Relaxed structures from a DFT study of a P vacancy near the interface of pseudomorphic In0.5Ga0.5As on InP(001)

They can include metastable forms and reference structures, such as a clean host or a free molecule. Learned potentials proposed many of the starting structures, and made any amorphous part.

A periodic cell (As56Ga24In72P39, charge -4, net moment 1 μB), relaxed in r2SCAN:
191
Lattice="11.8138 0 0 0 11.8138 0 0 0 35.5036" pbc="T T T"
As 4.385 1.519 0.747
As 10.293 1.515 0.732
As 1.543 4.28 0.72
As 7.455 4.292 0.749
As 4.396 7.434 0.721
As 10.313 7.432 0.745
As 1.543 10.181 0.744
As 7.461 10.196 0.734
Ga 2.962 2.913 2.201
Ga 8.874 2.902 2.203
In 0.021 5.851 2.167
In 5.913 5.865 2.166
Ga 2.972 8.807 2.2
Ga 8.878 8.815 2.201
In 0.012 11.764 2.164
In 5.924 11.763 2.168
As 1.604 1.42 3.664
As 7.513 1.417 3.669
As 4.306 4.41 3.666
As 10.216 4.404 3.663
As 1.612 7.32 3.668
As 7.512 7.328 3.664
As 4.31 10.312 3.663
As 10.217 10.315 3.668
In 0.006 2.92 5.115
In 5.912 2.92 5.113
Ga 2.962 5.874 5.145
Ga 8.868 5.874 5.135
In 0.01 8.823 5.112
In 5.914 8.828 5.115
Ga 2.962 11.782 5.134
Ga 8.868 11.781 5.142
As 4.314 1.452 6.602
As 10.223 1.453 6.607
As 1.583 4.407 6.607
As 7.49 4.408 6.603
As 4.317 7.36 6.607
As 10.222 7.357 6.601
As 1.585 10.315 6.602
As 7.49 10.315 6.605
Ga 2.958 2.943 8.061
Ga 8.864 2.945 8.062
In 0.002 5.895 8.082
In 5.91 5.893 8.085
Ga 8.866 8.849 8.06
Ga 2.958 8.853 8.062
In 0.004 11.8 8.083
In 5.91 11.802 8.081
As 1.587 1.486 9.547
As 7.494 1.486 9.546
As 4.3 4.42 9.549
As 1.587 7.393 9.546
As 7.494 7.393 9.547
As 4.303 10.329 9.55
As 10.208 10.326 9.548
As 10.209 4.421 9.55
Ga 2.953 0.017 11.006
Ga 8.863 0.017 11.007
In 0 2.965 11.031
In 5.907 2.966 11.027
Ga 2.955 5.924 11.008
Ga 8.859 5.923 11.007
In 0 8.873 11.026
In 5.907 8.871 11.03
As 4.307 1.484 12.491
As 10.214 1.484 12.495
As 1.576 4.472 12.49
As 7.482 4.471 12.487
As 4.306 7.392 12.495
As 10.212 7.391 12.489
As 1.576 10.38 12.485
As 7.484 10.378 12.489
Ga 2.95 2.992 13.932
Ga 8.855 2.993 13.931
Ga 2.946 8.903 13.929
Ga 8.856 8.897 13.932
In 5.901 0.033 13.997
In 11.81 0.033 13.998
In 5.902 5.939 13.997
In 11.805 5.942 13.997
As 1.589 1.554 15.428
As 7.492 1.557 15.425
As 4.289 4.44 15.432
As 10.193 4.442 15.432
As 1.577 7.473 15.422
As 7.494 7.46 15.428
As 4.287 10.35 15.431
As 10.199 10.344 15.431
Ga 2.942 0.055 16.877
Ga 8.847 0.051 16.864
In 5.894 3.001 16.949
In 11.802 3.005 16.942
Ga 2.93 5.968 16.857
Ga 8.847 5.96 16.877
In 5.891 8.908 16.942
In 11.797 8.913 16.961
As 1.515 4.603 18.346
As 4.328 7.343 18.348
As 7.426 10.495 18.349
As 4.34 1.438 18.37
As 10.25 1.432 18.351
As 7.423 4.591 18.365
As 10.243 7.338 18.372
As 1.522 10.503 18.368
In 2.922 3.036 19.932
In 8.842 3.009 19.933
In 2.926 8.917 19.947
In 8.813 8.913 19.943
In 5.883 0.048 19.984
In 11.794 0.08 19.994
In 5.855 5.965 19.98
In 11.789 5.964 19.997
P 1.424 1.619 21.423
P 7.346 1.56 21.417
P 4.39 4.481 21.442
P 10.306 4.466 21.428
P 1.45 7.456 21.431
P 7.288 7.481 21.418
P 4.404 10.38 21.43
P 10.316 10.372 21.398
In 8.835 0.048 22.887
In 2.905 0.092 22.878
In 5.868 3.011 22.942
In 8.786 5.973 22.874
In 11.776 8.921 22.941
In 11.793 3.072 23.004
In 2.913 5.969 22.971
In 5.811 8.9 23
P 10.267 7.411 24.311
P 1.468 10.422 24.319
P 4.382 1.541 24.387
P 10.3 1.516 24.365
P 7.336 4.495 24.386
P 7.359 10.395 24.363
P 1.396 4.588 24.491
P 4.301 7.477 24.486
In 8.889 8.928 25.845
In 11.754 11.792 25.846
In 5.886 0.048 25.86
In 2.903 3.039 25.889
In 8.818 2.977 25.86
In 5.831 5.962 25.887
In 11.775 6.198 26.075
In 2.674 8.886 26.075
P 1.481 1.446 27.299
P 7.383 1.478 27.331
P 10.329 4.398 27.287
P 7.418 7.382 27.298
P 4.465 10.348 27.285
P 4.323 4.544 27.399
P 10.508 10.173 27.353
In 0.768 8.079 28.124
In 8.954 11.714 28.693
In 0.005 2.935 28.761
In 5.866 2.985 28.768
In 8.927 5.903 28.793
In 5.921 8.851 28.758
In 2.951 11.739 28.791
In 2.742 6.117 28.881
P 10.541 7.419 30.058
P 1.445 10.105 30.051
P 4.446 1.439 30.245
P 10.366 1.408 30.226
P 7.425 4.388 30.243
P 7.454 10.288 30.225
P 1.509 4.322 30.299
P 4.524 7.357 30.299
In 11.796 5.866 31.623
In 8.993 8.759 31.599
In 0.075 11.653 31.559
In 8.896 2.885 31.698
In 5.977 5.866 31.717
In 2.975 8.858 31.657
In 5.954 11.76 31.659
In 2.967 2.862 31.754
P 1.497 7.312 33.146
P 10.38 10.297 33.149
P 1.474 1.325 33.172
P 7.403 1.405 33.188
P 4.463 4.4 33.193
P 10.365 4.396 33.181
P 7.478 7.329 33.176
P 4.47 10.316 33.181
In 0.023 2.872 34.59
In 5.927 2.902 34.631
In 0.03 8.799 34.592
In 5.953 8.804 34.591
In 8.899 11.744 34.646
In 8.9 5.85 34.684
In 2.962 5.868 34.653
In 2.978 11.744 34.681

A periodic cell (As56Ga24In72P39, charge -4, net moment 1 μB), relaxed in r2SCAN:
191
Lattice="11.8138 0 0 0 11.8138 0 0 0 35.5036" pbc="T T T"
As 10.267 1.538 0.746
As 4.362 1.551 0.746
As 1.517 4.304 0.727
As 7.426 4.311 0.744
As 4.346 7.446 0.744
As 10.284 7.458 0.746
As 1.522 10.227 0.731
As 7.426 10.219 0.741
Ga 2.941 2.937 2.205
Ga 8.847 2.928 2.209
In 5.892 5.885 2.17
In 11.811 5.878 2.17
Ga 2.933 8.839 2.205
Ga 8.851 8.837 2.205
In 5.896 11.791 2.172
In 11.803 11.784 2.173
As 1.588 1.437 3.667
As 7.494 1.435 3.673
As 4.29 4.427 3.67
As 10.199 4.424 3.666
As 1.588 7.342 3.674
As 7.495 7.343 3.667
As 4.289 10.33 3.665
As 10.198 10.329 3.671
In 5.897 2.938 5.119
In 11.806 2.937 5.117
Ga 2.948 5.892 5.145
Ga 8.854 5.89 5.14
In 5.898 8.845 5.116
In 11.804 8.841 5.121
Ga 2.947 11.798 5.14
Ga 8.854 11.796 5.144
As 4.309 1.46 6.606
As 10.216 1.46 6.605
As 1.577 4.416 6.607
As 7.485 4.416 6.606
As 4.311 7.368 6.607
As 10.214 7.365 6.608
As 1.578 10.323 6.605
As 7.483 10.322 6.607
Ga 2.954 2.949 8.063
Ga 8.862 2.949 8.063
In 0 5.901 8.086
In 5.907 5.902 8.085
Ga 2.955 8.857 8.064
Ga 8.861 8.856 8.064
In 0 11.809 8.084
In 5.906 11.809 8.085
As 1.593 1.484 9.548
As 7.5 1.483 9.548
As 4.307 4.419 9.548
As 1.593 7.39 9.548
As 7.5 7.391 9.548
As 10.214 10.326 9.548
As 10.214 4.418 9.55
As 4.307 10.326 9.55
Ga 2.962 0.011 11.008
Ga 8.87 0.011 11.008
In 0.009 2.962 11.03
In 5.914 2.963 11.029
Ga 2.963 5.917 11.008
Ga 8.869 5.918 11.008
In 0.008 8.87 11.029
In 5.916 8.87 11.029
As 4.323 1.472 12.49
As 10.231 1.471 12.491
As 1.593 4.46 12.489
As 7.499 4.46 12.489
As 4.325 7.377 12.49
As 10.228 7.38 12.489
As 1.593 10.366 12.489
As 7.5 10.366 12.489
Ga 2.968 2.976 13.933
Ga 8.874 2.976 13.929
Ga 2.968 8.88 13.928
Ga 8.875 8.883 13.933
In 0.013 0.02 13.999
In 5.919 0.02 13.996
In 0.011 5.93 13.995
In 5.919 5.926 14
As 1.613 1.533 15.427
As 7.519 1.534 15.423
As 4.313 4.418 15.431
As 10.222 4.419 15.424
As 1.611 7.442 15.422
As 7.52 7.44 15.428
As 4.315 10.322 15.425
As 10.223 10.324 15.431
Ga 2.967 0.021 16.868
Ga 8.874 0.029 16.867
In 0.015 2.985 16.943
In 5.922 2.978 16.946
Ga 2.959 5.932 16.869
Ga 8.878 5.933 16.869
In 0.022 8.891 16.948
In 5.919 8.885 16.946
As 4.377 1.393 18.352
As 10.283 1.407 18.351
As 1.557 4.552 18.363
As 7.462 4.559 18.355
As 4.36 7.314 18.351
As 10.3 7.299 18.35
As 1.555 10.473 18.367
As 7.463 10.466 18.352
In 2.957 2.952 19.941
In 8.876 2.981 19.936
In 8.887 8.883 19.917
In 5.911 0.016 19.985
In 0.016 0.055 19.993
In 0.017 5.929 19.998
In 5.898 5.93 19.97
In 2.956 8.883 19.951
P 7.386 1.52 21.415
P 4.446 4.407 21.404
P 10.361 4.418 21.43
P 1.48 7.426 21.436
P 7.383 7.432 21.372
P 4.436 10.347 21.432
P 10.354 10.355 21.401
P 1.478 1.531 21.462
In 8.873 0.027 22.903
In 5.905 2.957 22.945
In 2.965 5.888 22.915
In 8.844 5.926 22.874
In -0.001 8.912 22.949
In 5.927 8.876 22.92
In 0.036 3.023 23.012
In 2.921 11.79 22.965
P 4.484 7.358 24.312
P 10.279 7.42 24.303
P 4.398 1.507 24.394
P 10.367 1.46 24.391
P 7.417 4.42 24.372
P 7.372 10.391 24.372
P 1.422 4.583 24.47
P 1.554 10.239 24.455
In 5.896 5.885 25.836
In 8.872 8.894 25.832
In 2.926 3.044 25.863
In 8.92 2.975 25.888
In 0.027 11.737 25.857
In 5.844 11.801 25.888
In 0.173 6.454 26.043
In 2.759 8.341 26.037
P 10.425 4.543 27.219
P 4.347 10.222 27.216
P 1.476 1.477 27.3
P 7.382 1.476 27.307
P 7.385 7.385 27.295
P 4.321 4.572 27.37
P 10.455 10.197 27.364
In 2.752 6.477 28.613
In 0.191 8.256 28.586
In 0.019 3.041 28.731
In 5.827 2.979 28.73
In 8.865 5.862 28.747
In 5.895 8.893 28.744
In 2.926 11.712 28.728
In 8.932 11.773 28.728
P 1.552 4.538 30.142
P 1.404 10.178 30.123
P 4.38 1.448 30.203
P 10.37 1.495 30.203
P 7.366 4.384 30.227
P 7.406 10.346 30.227
P 10.265 7.337 30.292
P 4.495 7.425 30.297
In 2.907 2.975 31.637
In 0.025 11.744 31.591
In 5.891 0.001 31.653
In 8.86 2.918 31.691
In 11.801 5.849 31.654
In 5.92 5.886 31.689
In 8.83 8.843 31.725
In 2.948 8.884 31.686
P 1.459 1.426 33.137
P 7.368 1.436 33.182
P 4.417 4.42 33.168
P 10.332 4.41 33.193
P 1.461 7.344 33.161
P 7.37 7.338 33.226
P 4.429 10.363 33.191
P 10.342 10.352 33.168
In 5.888 2.936 34.616
In 11.804 2.899 34.607
In 5.875 8.839 34.63
In 11.808 8.837 34.602
In 2.938 0.002 34.66
In 2.933 5.886 34.65
In 8.867 5.88 34.686
In 8.854 11.787 34.666

A periodic cell (As56Ga24In72P39, charge -3), relaxed in r2SCAN:
191
Lattice="11.8138 0 0 0 11.8138 0 0 0 35.5036" pbc="T T T"
As 10.306 1.539 0.74
As 1.558 4.298 0.727
As 4.409 7.457 0.729
As 1.559 10.2 0.749
As 7.476 10.214 0.739
As 4.398 1.542 0.753
As 7.471 4.31 0.754
As 10.325 7.455 0.751
Ga 2.976 2.933 2.207
Ga 8.887 2.923 2.21
In 0.035 5.873 2.165
In 5.928 5.885 2.164
Ga 2.985 8.829 2.207
Ga 8.892 8.835 2.207
In 0.027 11.784 2.162
In 5.938 11.783 2.166
As 1.618 1.439 3.669
As 7.527 1.436 3.674
As 4.322 4.435 3.672
As 10.232 4.431 3.671
As 1.626 7.339 3.673
As 7.527 7.347 3.669
As 4.325 10.338 3.671
As 10.232 10.34 3.674
In 0.016 2.936 5.114
In 5.922 2.937 5.111
Ga 8.876 5.892 5.143
In 0.019 8.84 5.11
In 5.924 8.843 5.114
Ga 2.97 11.8 5.143
Ga 8.877 11.797 5.147
Ga 2.97 5.891 5.15
As 4.326 1.474 6.609
As 10.233 1.472 6.611
As 1.595 4.419 6.611
As 7.502 4.42 6.607
As 4.327 7.38 6.612
As 10.233 7.379 6.608
As 1.597 10.327 6.606
As 7.503 10.327 6.61
Ga 2.957 2.949 8.068
Ga 8.865 2.95 8.068
In 0.004 5.901 8.083
In 5.913 5.901 8.083
Ga 2.959 8.858 8.068
Ga 8.865 8.856 8.067
In 0.006 11.807 8.082
In 5.912 11.808 8.082
As 1.591 1.489 9.546
As 7.499 1.488 9.547
As 4.306 4.427 9.548
As 10.213 4.427 9.549
As 1.592 7.395 9.546
As 7.498 7.395 9.546
As 4.307 10.335 9.549
As 10.213 10.334 9.547
Ga 2.946 0.009 11.008
Ga 8.854 0.007 11.01
In 5.9 2.959 11.029
In 11.807 2.959 11.03
Ga 2.946 5.915 11.011
Ga 8.852 5.914 11.008
In 5.9 8.865 11.03
In 11.807 8.866 11.028
As 4.302 1.475 12.485
As 10.21 1.474 12.488
As 1.572 4.464 12.487
As 7.479 4.463 12.483
As 4.302 7.382 12.488
As 10.208 7.381 12.483
As 1.572 10.373 12.481
As 7.48 10.369 12.486
Ga 2.936 2.972 13.932
Ga 8.84 2.973 13.93
Ga 2.931 8.883 13.929
Ga 8.842 8.877 13.933
In 5.888 0.017 13.998
In 11.797 0.016 13.999
In 5.888 5.922 13.998
In 11.792 5.926 13.998
As 1.576 1.538 15.423
As 7.48 1.54 15.421
As 4.278 4.421 15.425
As 10.183 4.421 15.423
As 7.482 7.443 15.423
As 1.565 7.456 15.418
As 4.277 10.329 15.422
As 10.188 10.325 15.424
Ga 2.925 0.029 16.872
Ga 8.831 0.028 16.861
In 11.786 2.983 16.945
Ga 2.915 5.944 16.854
Ga 8.83 5.934 16.872
In 5.875 8.886 16.945
In 5.878 2.98 16.951
In 11.782 8.892 16.962
As 10.234 1.409 18.343
As 1.502 4.582 18.339
As 4.313 7.32 18.34
As 7.412 10.476 18.341
As 4.324 1.414 18.359
As 7.409 4.571 18.358
As 10.227 7.314 18.36
As 1.508 10.483 18.361
In 2.909 3.014 19.929
In 8.829 2.989 19.932
In 2.913 8.897 19.945
In 8.799 8.893 19.94
In 5.87 0.03 19.982
In 11.781 0.061 19.992
In 5.843 5.947 19.978
In 11.776 5.946 19.994
P 7.332 1.543 21.411
P 1.412 1.6 21.418
P 10.295 4.449 21.421
P 4.379 4.461 21.434
P 1.437 7.439 21.425
P 7.275 7.465 21.414
P 4.393 10.362 21.423
P 10.303 10.354 21.39
In 8.825 0.034 22.885
In 2.898 0.078 22.877
In 5.86 2.998 22.942
In 8.778 5.959 22.872
In 11.766 8.908 22.938
In 11.785 3.059 23.002
In 2.905 5.954 22.966
In 5.803 8.889 22.999
P 10.259 7.4 24.307
P 1.459 10.41 24.315
P 4.375 1.53 24.384
P 10.293 1.505 24.361
P 7.329 4.484 24.382
P 7.351 10.384 24.361
P 1.389 4.576 24.486
P 4.292 7.464 24.481
In 8.886 8.922 25.844
In 11.753 11.788 25.845
In 5.883 0.042 25.86
In 2.901 3.034 25.887
In 8.819 2.974 25.86
In 5.83 5.956 25.886
In 11.779 6.198 26.067
In 2.671 8.878 26.072
P 1.48 1.444 27.299
P 7.383 1.475 27.329
P 10.333 4.401 27.283
P 7.416 7.379 27.298
P 10.507 10.169 27.35
P 4.46 10.343 27.285
P 4.321 4.543 27.398
In 0.759 8.086 28.133
In 8.96 11.716 28.694
In 0.009 2.94 28.76
In 5.871 2.988 28.768
In 8.932 5.907 28.791
In 5.925 8.855 28.759
In 2.954 11.743 28.792
In 2.748 6.124 28.88
P 10.546 7.424 30.06
P 1.45 10.114 30.059
P 4.45 1.446 30.247
P 10.371 1.416 30.227
P 7.429 4.395 30.244
P 7.458 10.294 30.227
P 1.514 4.331 30.299
P 4.526 7.366 30.304
In 11.807 5.877 31.624
In 9.003 8.774 31.601
In 0.086 11.669 31.562
In 8.905 2.897 31.699
In 5.987 5.878 31.715
In 2.984 8.871 31.662
In 5.964 11.772 31.659
In 2.978 2.877 31.754
P 1.484 1.342 33.177
P 7.413 1.419 33.193
P 4.474 4.417 33.199
P 10.375 4.411 33.186
P 1.507 7.325 33.152
P 7.488 7.343 33.179
P 4.481 10.332 33.187
P 10.391 10.314 33.155
In 0.037 2.891 34.592
In 5.941 2.92 34.631
In 0.044 8.818 34.593
In 5.968 8.821 34.591
In 8.912 11.764 34.649
In 2.976 5.887 34.656
In 8.913 5.869 34.685
In 2.991 11.764 34.682

A periodic cell (As56Ga24In72P39, charge -3), relaxed in r2SCAN:
191
Lattice="11.8138 0 0 0 11.8138 0 0 0 35.5036" pbc="T T T"
As 1.532 4.325 0.734
As 7.441 4.332 0.749
As 1.537 10.248 0.736
As 7.441 10.24 0.746
As 4.374 1.576 0.753
As 10.279 1.565 0.753
As 4.359 7.473 0.75
As 10.296 7.483 0.753
Ga 8.858 2.95 2.214
Ga 2.953 2.959 2.212
In 0.01 5.901 2.169
In 5.905 5.907 2.168
Ga 2.944 8.861 2.21
Ga 8.863 8.859 2.212
In 0.001 11.806 2.17
In 5.908 11.812 2.171
As 1.601 1.457 3.671
As 7.507 1.455 3.678
As 4.304 4.453 3.676
As 10.213 4.45 3.671
As 1.601 7.362 3.679
As 7.507 7.363 3.671
As 4.303 10.357 3.671
As 10.212 10.355 3.677
Ga 2.953 0.001 5.146
In -0.001 2.953 5.115
In 5.905 2.953 5.117
Ga 8.86 5.906 5.146
In 5.905 8.861 5.115
In 11.811 8.857 5.12
Ga 2.954 5.909 5.152
Ga 8.859 11.813 5.15
As 4.317 1.479 6.611
As 10.225 1.48 6.61
As 1.587 4.427 6.611
As 7.494 4.428 6.609
As 4.319 7.388 6.612
As 10.223 7.385 6.613
As 1.587 10.334 6.609
As 7.493 10.333 6.61
In 0 0 8.084
In 5.906 0 8.085
Ga 2.951 2.953 8.069
Ga 8.86 2.954 8.069
In 5.907 5.907 8.085
In 11.813 5.906 8.086
Ga 2.953 8.862 8.07
Ga 8.858 8.86 8.069
As 1.595 1.485 9.548
As 7.502 1.485 9.547
As 4.309 4.423 9.546
As 10.216 4.423 9.549
As 1.595 7.392 9.547
As 7.501 7.392 9.548
As 4.31 10.331 9.549
As 10.216 10.33 9.546
Ga 2.951 0.001 11.011
Ga 8.86 0 11.009
In 0 2.954 11.031
In 5.905 2.955 11.03
Ga 2.953 5.907 11.009
Ga 8.858 5.908 11.01
In 5.907 8.861 11.031
In 11.813 8.862 11.03
As 4.317 1.461 12.484
As 10.225 1.459 12.484
As 7.493 4.45 12.485
As 1.588 4.45 12.486
As 4.319 7.365 12.484
As 10.223 7.369 12.483
As 1.587 10.356 12.485
As 7.495 10.357 12.485
Ga 2.953 2.954 13.933
Ga 8.859 2.954 13.929
Ga 2.953 8.859 13.928
Ga 8.86 8.862 13.933
In -0.001 0.002 13.999
In 5.905 0.002 13.998
In 5.905 5.908 14.001
In 11.811 5.912 13.996
As 1.601 1.514 15.423
As 7.506 1.516 15.419
As 4.303 4.396 15.424
As 10.211 4.396 15.416
As 1.599 7.423 15.418
As 7.507 7.421 15.423
As 4.304 10.3 15.418
As 10.212 10.302 15.424
Ga 8.858 0.004 16.863
In 0 2.962 16.945
In 5.907 2.955 16.948
Ga 2.944 5.907 16.866
Ga 8.862 5.907 16.865
In 5.904 8.863 16.949
Ga 2.952 11.809 16.864
In 0.007 8.868 16.951
As 4.362 1.368 18.343
As 10.269 1.382 18.342
As 7.449 4.538 18.348
As 4.346 7.289 18.342
As 10.284 7.274 18.341
As 7.451 10.444 18.346
As 1.545 4.531 18.356
As 1.542 10.451 18.36
In 2.946 2.929 19.939
In 8.865 2.96 19.933
In 2.945 8.861 19.949
In 8.875 8.862 19.916
In 0.005 0.033 19.992
In 0.006 5.91 19.996
In 5.887 5.912 19.969
In 5.9 11.81 19.984
P 7.376 1.502 21.409
P 4.437 4.387 21.396
P 10.351 4.398 21.422
P 1.468 7.408 21.43
P 7.371 7.415 21.368
P 4.426 10.327 21.424
P 10.344 10.334 21.395
P 1.468 1.51 21.456
In 8.867 0.012 22.901
In 5.9 2.944 22.943
In 2.959 5.872 22.911
In 8.839 5.912 22.872
In 5.92 8.863 22.92
In 11.807 8.898 22.949
In 0.03 3.007 23.008
In 2.916 11.774 22.965
P 4.476 7.345 24.308
P 10.274 7.406 24.302
P 10.362 1.448 24.387
P 4.393 1.495 24.39
P 7.412 4.409 24.368
P 7.367 10.379 24.369
P 1.416 4.568 24.462
P 1.548 10.226 24.454
In 5.897 5.881 25.834
In 8.872 8.887 25.831
In 2.926 3.038 25.861
In 8.921 2.972 25.886
In 0.028 11.734 25.856
In 5.846 11.798 25.888
In 0.175 6.442 26.039
In 2.761 8.338 26.04
P 10.426 4.543 27.218
P 4.348 10.223 27.218
P 1.476 1.476 27.3
P 7.384 1.476 27.306
P 7.384 7.383 27.294
P 4.321 4.57 27.367
P 10.454 10.196 27.363
In 2.761 6.481 28.611
In 0.197 8.271 28.588
In 0.025 3.046 28.73
In 5.833 2.985 28.73
In 8.87 5.868 28.746
In 5.901 8.899 28.744
In 2.932 11.719 28.73
In 8.938 11.779 28.729
P 1.557 4.55 30.141
P 1.411 10.19 30.131
P 4.386 1.458 30.206
P 10.375 1.505 30.205
P 7.372 4.392 30.229
P 7.412 10.355 30.229
P 10.271 7.347 30.292
P 4.498 7.436 30.3
In 2.918 2.992 31.637
In 0.035 11.761 31.593
In 5.902 0.015 31.653
In 8.871 2.933 31.693
In 5.931 5.901 31.688
In 11.811 5.865 31.653
In 2.958 8.899 31.69
In 8.842 8.859 31.726
P 1.47 1.446 33.142
P 7.378 1.452 33.187
P 4.428 4.439 33.173
P 10.343 4.43 33.198
P 1.471 7.36 33.167
P 7.38 7.355 33.229
P 4.441 10.382 33.198
P 10.353 10.371 33.173
In 0.004 2.921 34.608
In 5.902 2.956 34.617
In 0.007 8.858 34.604
In 5.891 8.858 34.63
In 2.95 0.024 34.661
In 2.947 5.907 34.653
In 8.88 5.902 34.687
In 8.867 11.808 34.668

A periodic cell (As56Ga24In72P39, charge -2, net moment 1 μB), relaxed in r2SCAN:
191
Lattice="11.8138 0 0 0 11.8138 0 0 0 35.5036" pbc="T T T"
As 1.536 4.335 0.748
As 4.372 7.474 0.748
As 10.284 7.478 0.749
As 1.532 10.237 0.749
As 4.377 1.575 0.759
As 10.278 1.562 0.76
As 7.434 4.329 0.76
As 7.448 10.242 0.759
Ga 8.858 2.948 2.225
Ga 2.953 2.956 2.224
In 0.002 5.905 2.179
In 5.901 5.904 2.184
Ga 2.951 8.854 2.219
Ga 8.866 8.857 2.224
In 0.001 11.805 2.184
In 5.908 11.811 2.184
As 1.601 1.456 3.676
As 7.507 1.454 3.682
As 4.302 4.449 3.683
As 10.212 4.448 3.675
As 1.601 7.361 3.68
As 7.508 7.362 3.676
As 4.303 10.352 3.675
As 10.214 10.352 3.683
In -0.001 2.951 5.123
In 5.905 2.951 5.126
In 0.001 8.856 5.128
In 5.906 8.858 5.123
Ga 2.95 5.906 5.157
Ga 8.86 5.905 5.152
Ga 2.953 11.812 5.152
Ga 8.86 11.811 5.156
As 4.316 1.477 6.613
As 10.224 1.478 6.612
As 1.585 4.427 6.614
As 7.494 4.428 6.612
As 4.317 7.386 6.613
As 10.223 7.383 6.614
As 1.588 10.335 6.613
As 7.492 10.333 6.613
In 5.905 -0.001 8.088
In 11.812 0 8.088
Ga 2.95 2.953 8.071
Ga 8.858 2.953 8.072
In 5.905 5.907 8.088
In 11.811 5.905 8.09
Ga 2.953 8.861 8.073
Ga 8.857 8.859 8.071
As 1.593 1.486 9.547
As 7.5 1.485 9.547
As 4.308 4.423 9.546
As 10.214 4.422 9.549
As 1.593 7.392 9.547
As 7.5 7.392 9.547
As 4.308 10.33 9.549
As 10.214 10.33 9.546
Ga 2.95 0.002 11.008
Ga 8.858 0.001 11.008
In 5.904 2.955 11.028
In 11.811 2.954 11.03
Ga 2.952 5.908 11.008
Ga 8.856 5.909 11.009
In 5.905 8.861 11.03
In 11.81 8.862 11.028
As 4.314 1.462 12.482
As 10.222 1.46 12.482
As 1.586 4.45 12.482
As 7.491 4.451 12.482
As 4.316 7.367 12.482
As 10.221 7.369 12.481
As 1.584 10.358 12.481
As 7.493 10.357 12.483
Ga 2.95 2.957 13.927
Ga 8.857 2.956 13.923
Ga 2.948 8.862 13.921
Ga 8.858 8.863 13.927
In 5.904 0.004 13.99
In 11.81 0.002 13.994
In 5.903 5.91 13.994
In 11.812 5.912 13.989
As 1.598 1.516 15.418
As 7.504 1.517 15.414
As 4.3 4.4 15.42
As 10.21 4.399 15.41
As 1.597 7.425 15.414
As 7.505 7.423 15.418
As 4.3 10.303 15.41
As 10.21 10.303 15.42
Ga 2.951 -0.001 16.854
Ga 8.856 0.005 16.853
In 5.904 2.958 16.936
In 11.81 2.963 16.934
Ga 2.946 5.914 16.858
Ga 8.862 5.91 16.853
In -0.001 8.862 16.941
In 5.898 8.865 16.934
As 4.362 1.372 18.336
As 10.265 1.383 18.335
As 1.536 4.541 18.343
As 7.453 4.536 18.336
As 4.356 7.288 18.343
As 10.27 7.279 18.343
As 1.546 10.441 18.344
As 7.442 10.447 18.334
In 2.947 2.949 19.907
In 8.86 2.958 19.92
In 2.952 8.865 19.934
In 8.847 8.861 19.907
In 0.002 0.015 19.959
In 5.904 0.003 19.97
In 5.913 5.916 19.959
In 11.81 5.91 19.982
P 1.467 1.508 21.403
P 7.376 1.503 21.411
P 4.46 4.385 21.376
P 10.335 4.403 21.418
P 1.469 7.41 21.413
P 7.372 7.414 21.403
P 4.443 10.324 21.419
P 10.32 10.339 21.375
In 2.947 0.008 22.9
In 8.856 0.007 22.899
In 0.001 2.956 22.944
In 5.911 2.952 22.94
In 2.985 5.877 22.855
In 8.854 5.915 22.899
In 5.906 8.861 22.945
In 11.781 8.895 22.896
P 1.482 4.461 24.342
P 4.404 7.378 24.341
P 10.35 7.374 24.338
P 1.486 10.329 24.337
P 4.423 1.481 24.392
P 10.333 1.46 24.392
P 7.38 4.442 24.392
P 7.4 10.345 24.392
In 2.945 3.013 25.849
In 5.849 5.917 25.85
In 8.921 8.851 25.848
In 0.011 11.756 25.848
In 8.912 3.005 25.887
In 0.359 6.276 25.885
In 2.586 8.502 25.886
In 5.858 11.766 25.888
P 10.481 4.57 27.199
P 4.296 10.199 27.199
P 1.478 1.476 27.294
P 7.385 1.476 27.31
P 7.385 7.383 27.294
P 4.251 4.613 27.383
P 10.527 10.151 27.38
In 5.838 3.024 28.728
In 11.806 3.005 28.72
In 8.916 5.896 28.721
In 5.859 8.872 28.72
In 8.937 11.739 28.728
In 2.968 11.762 28.721
In 2.573 6.289 28.805
In 0.398 8.464 28.788
P 4.419 1.478 30.208
P 10.344 1.487 30.205
P 7.398 4.43 30.206
P 10.346 7.377 30.248
P 1.501 10.318 30.25
P 7.388 10.319 30.207
P 1.47 4.426 30.256
P 4.424 7.408 30.257
In 5.921 0.009 31.653
In 2.952 2.946 31.703
In 8.853 2.94 31.691
In 5.913 5.907 31.662
In 11.777 5.867 31.708
In 2.994 8.898 31.749
In 8.862 8.853 31.699
In 0.005 11.811 31.658
P 1.471 1.447 33.192
P 7.38 1.451 33.187
P 4.443 4.447 33.18
P 10.316 4.421 33.217
P 1.473 7.358 33.178
P 7.381 7.356 33.193
P 4.471 10.39 33.218
P 10.342 10.361 33.179
In 0 2.938 34.641
In 5.907 2.952 34.629
In 0.003 8.855 34.619
In 5.919 8.857 34.641
In 2.955 0.006 34.695
In 2.953 5.906 34.67
In 8.851 5.902 34.695
In 8.864 11.809 34.681
